{"compound": "PbFeMn2", "space_group": "P4/mmm", "method": "DFT-PBEsol", "formation enthalpy [eV atom⁻¹]": 0.5}
{"compound": "Pd2NiTi", "space_group": "P4/mmm", "system": "at 9 GPa", "method": "DFT-PBEsol", "DOS within ~0.2 eV of EF [states/eV per atom]": 0.446, "average electron speed at the Fermi level [10⁵ m/s]": 2.248}
{"compound": "ordered Nb2W0.5Mo0.5", "space_group": "P-3m1", "method": "AM05", "DOS within ~0.2 eV of EF [states/eV per atom]": 0.967}
{"compound": "hexagonal Mn3Ge", "space_group": "P63/mmc", "system": "+1.6% biaxial strain in the (0001) plane", "method": "DFT-r2SCAN", "cell volume per atom [Å³/atom]": 15}